Simulation summary

r²SCAN predicts that Rh3LiCs2F12 (R-3m, rhombohedral) has a bulk elastic modulus of 48 GPa.